First-principles data

At the r²SCAN+rVV10 level, the etch step (*Si)2(*SiF)SiF + F(g) → (*Si)2SiF2 + *SiF• (F• breaking the Si-Si dimer bond; biaxially strained by +2%) on Si(100)-(2×1), with one F on each dimer atom (1.23 nm² cell) shows a zero-point vibrational energy correction to the reaction energy, separated reactants to product of 0.06 eV.
According to r²SCAN+rVV10, the etch step *InF4 + HCl(g) → *InF4-Cl + H (on 1 F) (HCl splitting its H-Cl bond) on In2O3(111) (bixbyite), fluorinated with 10.1 F atoms per nm² (A_cell = 1.78 nm²) (remark: other bonds change too; the product isn't quite the equation's; the surface has many forms, and lower ones may exist) has a change in zero-point energy from the separated reactants to the product of 0.08 eV.
According to r²SCAN+rVV10, the ligand transfer F* + AlCl2(CH3) → Cl* + AlFCl(CH3), which hands Cl to a top In atom (originally bonded to 6 F) on InF3(01-12) (1.17 nm² cell) (remark: the path is probably at a poor site) has a change in zero-point energy from the separated reactants to the separated products of 0.00 eV.
At the r²SCAN+rVV10 level, the reaction O-Zr(NEtMe)3* → O-Zr(NEtMe)(NMeCHMe)* + HNEtMe (hydrogen transfer between ligands; following O-H* + Zr(NEtMe)4 → O-Zr(NEtMe)3* + HNEtMe; the grafted Zr is bonded to one O and one OH of the surface) on (101)-oriented alpha-cristobalite SiO2 with a silanol number of 4.9 OH/nm2 (all single silanols) (A_cell = 1.63 nm²) (remark: other bonds change too) shows a change in zero-point energy on reaction to the separated products of 0.03 eV.
According to r²SCAN+rVV10, the etch step (*Ge)(*Si)(*SiH)GeH + H2O2(g) → (*Ge)(*Si)GeH(OH) + *SiH(OH) (H2O2 breaking the Ge-Si dimer bond) on Si0.5Ge0.5(100)-(2×1), with one H on each dimer atom (at the Ge that starts bonded to H at 1.54, Si at 2.40, Si at 2.46 and Ge at 2.44 Å, whose 2.46 Å bond breaks, 1.22 nm² cell) (remark: one random arrangement of the alloy) has a change in zero-point energy from the separated reactants to the product of 0.06 eV.
According to r²SCAN+rVV10, the reaction GeH3C4H9(g) → GeH2C4H9* + H* (dissociative adsorption) at neighbouring atoms of two dimers in one row (bare Ge and bare Ge) on clean Ge(001)-2x1 (in-plane supercell area 2.56 nm²) (remark: a state with two lone dangling bonds may have a lower, spin-polarized form) has a zero-point vibrational energy (ZPVE) correction to the reaction energy of the product relative to the separated reactants of 0.00 eV.
At the r²SCAN+rVV10 level, the etch step (*N)2(*NH)SiF + HF(g) → (*N)(*NH)SiF2 + *NH (HF breaking the Si-N back bond (to *N)) on F/NH-terminated a-Si3N4 (4.3 F/nm², 4.3 NH/nm²) (site: Si, initial bonds: F 1.59 Å, N 1.69 Å, N 1.80 Å, N 1.84 Å, bond broken: 1.80 Å, cell area: 1.16 nm²) (remark: a ligand bridges two atoms, which the equation doesn't show; its edge-sharing tetrahedra may be unusually reactive; one patch of a glass that a learned potential made; one site of one small amorphous model; the surface is metastable, as it has a lower form) shows a change in zero-point energy from the separated reactants to the product of 0.16 eV.
At the r²SCAN+rVV10 level, the ligand transfer F* + SiHCl(CH3)2 → Cl* + SiHF(CH3)2, which hands Cl to a top Al atom (originally bonded to 5 F) on (11-20) surface of α-AlF3 (1.39 nm² slab cell) (remark: the ligand ends on another atom) shows a change in zero-point energy from the separated reactants to the separated products of 0.00 eV.
According to r²SCAN+rVV10, the etch step SF6(g) → 6 F (each on 3 Ti) + S (on 3 Ti) (SF6 breaking its S-F bond) on clean titanium-terminated TiN(111) surface (0.93 nm² slab cell) (remark: r2SCAN+rVV10's magnetism here may be an artefact) has a zero-point vibrational energy correction to the reaction energy, separated reactants to product of -0.17 eV.
According to r²SCAN+rVV10, the reaction Sn (second layer) + Ge (top layer) → Sn (top layer) + Ge (second layer) (direct exchange between the top two layers; the two bonded atoms swap places directly, with no adatom or vacancy to help) on Cl-covered Ge(001)-2×1 (2.56 nm² cell) has a ZPE correction to the reaction energy of 0.00 eV.
According to r²SCAN+rVV10, the etch step (*N)(*O)2Si(NH2) + HCl(g) → (*N)(*O)SiCl(NH2) + *OH (HCl breaking the Si-O back bond) on amorphous Si2N2O surface with 1.7 NH2/nm², 3.4 OH/nm² and 3.4 NH/nm² (Si site with initial bond lengths Si-O 1.63, 1.64 Å and Si-N 1.71, 1.72 Å, breaking the 1.63 Å bond, 1.18 nm² cell) (remark: its edge-sharing tetrahedra may be unusually reactive; one patch of a glass that a learned potential made; one site of one small amorphous model; the surface is metastable, as it has a lower form) has a change in zero-point energy from the separated reactants to the product of 0.15 eV.
At the r²SCAN+rVV10 level, the reaction AsH2* + H* → AsH* + H2(g) (elimination from an adsorbed fragment; the group's H leaves with the other site's H, and its As atom bonds to that site) at two bonded surface atoms (Ga-AsH2 and As-H) on otherwise clean GaAs(110) (1.35 nm² cell) shows a change in zero-point energy on reaction to the separated products of -0.13 eV.
At the r²SCAN+rVV10 level, the reaction Hf-O + HBr → Hf-Br + H-O of one molecule with one Hf-O bond in glassy Hf2Si2O5N2 (single representative site, d(Hf–O) = 2.27 Å, attacked Hf coordination: 5 O + 2 N, leaving O coordination: 3 Hf, ∠Hf–O–Hf = 101° and 106° to the breaking bond) (remark: a learned potential made the glass; other bonds change too; the molecule falls apart with no barrier; the attacked bond doesn't fully break) shows a zero-point energy correction to the reaction energy (relative to the free gas and the empty glass) of 0.17 eV.
At the r²SCAN+rVV10 level, the ligand transfer F* + Al(CH3)3 → CH3* + AlF(CH3)2, which hands CH3 to a top Al atom (originally bonded to 3 O and 3 F; already with 1 CH3 in place of as many F) on fluorinated α-Al2O3(0001), with 15.3 F per nm² (1.37 nm² cell) (remark: a surface atom is also pulled from its site; other bonds change too; the product has a lower form) shows a change in zero-point energy from the separated reactants to the separated products of 0.01 eV.
According to r²SCAN+rVV10, the reaction SiH2Cl2 → SiH2Cl* + Cl* (dissociative adsorption) on adsorbate-free Ni(111) (in-plane supercell area 0.83 nm²) has a zero-point vibrational energy (ZPVE) correction to the reaction energy of the product relative to the separated reactants of -0.04 eV.
At the r²SCAN+rVV10 level, the reaction Si-O + HBr → Si-Br + H-O of one molecule with one Si-O bond in glassy MgSiO3 (at a representative 1.62 Å Si–O bond, with the attacked Si coordinated by 4 O, and the leaving O by 1 Si and 2 Mg at 100° and 141° to that bond) (remark: a learned potential made the glass; other bonds change too; the molecule falls apart with no barrier; the attacked bond doesn't fully break; includes a lasting rearrangement of the glass) shows a zero-point energy correction to the reaction energy (relative to the free gas and the empty glass) of 0.15 eV.
At the r²SCAN+rVV10 level, the etch step HBr(g) → Br (on 2 W) + H (on 1 W) (HBr splitting its H-Br bond, starting over W and N) on bare tetragonal W2N(001), of the β-Mo2N type (1.46 nm² cell) (remark: the surface is metastable, as it has a lower form) shows a zero-point vibrational energy correction to the reaction energy, separated reactants to product of 0.07 eV.
At the r²SCAN+rVV10 level, the ligand transfer F* + CH3COOH → CH3COO* + HF, which hands CH3COO to a top Li atom (originally bonded to 5 F) on LiF(100) (1.18 nm² slab cell) (remark: the ligand ends on another atom) shows a change in zero-point energy from the separated reactants to the separated products of -0.07 eV.
At the r²SCAN+rVV10 level, the etch step *RuO2 + *O → RuO3(g) (the Ru is an adatom, and takes O from the terrace) on Ru(10-10) with 1.1 O/nm² on the terrace (0.92 nm² slab cell) (remark: its electronic state is in doubt; r2SCAN+rVV10's magnetism here may be an artefact) shows a zero-point vibrational energy correction to the reaction energy, final state the separated products of -0.04 eV.
At the r²SCAN+rVV10 level, the reaction SiH3(NiPr2) → SiH3* + NiPr2* (dissociative adsorption) on bare Co(0001) (0.84 nm² cell) (remark: crowded by its periodic images) shows a zero-point vibrational energy (ZPVE) correction to the reaction energy of the product relative to the separated reactants of -0.15 eV.
At the r²SCAN+rVV10 level, the reaction Sc-O + HF → Sc-F + H-O of one molecule with one Sc-O bond in glassy Sc2O3 (at one 2.45 Å bond picked as typical, with the attacked Sc bonded to 7 O, and the leaving O to 5 Sc at angles of 89°, 89°, 92° and 155° to the bond) (remark: a learned potential made the glass; other bonds change too; the molecule falls apart with no barrier; the attacked bond doesn't fully break) shows a zero-point energy correction to the reaction energy (relative to the free gas and the empty glass) of 0.12 eV.
At the r²SCAN+rVV10 level, the etch step *HfCl + HCl(g) → *HfCl-Cl + H (on 1 O), where Cl is shared with Hf (HCl splitting its H-Cl bond; once the site has reacted with 1 HCl) on bare monoclinic HfO2(-111) (1.31 nm² cell) (remark: other bonds change too; the product isn't quite the equation's) shows a zero-point vibrational energy correction to the reaction energy, separated reactants to product of 0.14 eV.
At the r²SCAN+rVV10 level, the etch step XeF2(g) → 2 F (each on 1 Ta) + Xe (near the surface, with no covalent bond to it) (XeF2 breaking its Xe-F bond) on bare cubic TaN(100), distorted (1.54 nm² cell) (remark: its electronic state is in doubt; the ideal slab's distortion is peculiar to this cell) shows a zero-point vibrational energy correction to the reaction energy, separated reactants to product of 0.04 eV.